Simulation summary

Task: estimate the Boltzmann equation in PET-MAD, on a structure that the potential relaxed and DFT didn't result for In5As3S3 [Pmm2] (temperature: 300).
Answer: mean LTC at 300 K (phonon Boltzmann equation, machine-learned force field) 5.57 W/m·K, lattice contribution to the thermal conductivity at 300 K, maximum over all directions (Boltzmann transport, machine-learnt potential) 9.15 W/m·K, phonon thermal conductivity κ_ph in the direction where it is lowest, from the Boltzmann equation with an ML potential at 300 K 2.11 W/m·K, ratio of largest to smallest principal lattice thermal conductivity at 300 K from the phonon Boltzmann equation with a machine-learnt potential 4.35, average isotopically pure lattice thermal conductivity at 300 K (BTE, machine-learning potential) 5.59 W/m·K and average phonon linewidth-to-frequency ratio at 300 K from the Boltzmann transport equation with a machine-learned interatomic potential 1.82 %

Q: What does Boltzmann equation in PET-MAD, on a structure that the potential relaxed and DFT didn't give for CsCu3O2 [#164] (temperature: 300)?
A: The mean LTC at 300 K (phonon Boltzmann equation, machine-learned force field) is 1.30 W/m·K, the lattice contribution to the thermal conductivity at 300 K, maximum over all directions (Boltzmann transport, machine-learnt potential) is 1.64 W/m·K, the phonon thermal conductivity κ_ph in the direction where it is lowest, from the Boltzmann equation with an ML potential at 300 K is 0.63 W/m·K, the ratio of largest to smallest principal lattice thermal conductivity at 300 K from the phonon Boltzmann equation with a machine-learnt potential is 2.61, the average isotopically pure lattice thermal conductivity at 300 K (BTE, machine-learning potential) is 1.31 W/m·K and the average phonon linewidth-to-frequency ratio at 300 K from the Boltzmann transport equation with a machine-learned interatomic potential is 3.51 %.